crystal; space group; method; energy of formation [eV/atom]
CrCo2B4; Immm; TM; -0.46